First-principles data

We ran PBE on Si2GeN4(0 1 0) (P2_1/m, No. 11) (5.9 Å film) (remark: doubtful: it includes the strain energy of another functional's geometry) and found that its surface formation energy is 2.35 J/m^2.